DFT results

RuCoSiP (Pmn2_1); a search for other structures (r²SCAN, from learned potentials' guesses); height above the crystal of the lowest other structure that a search finds -19 meV per atom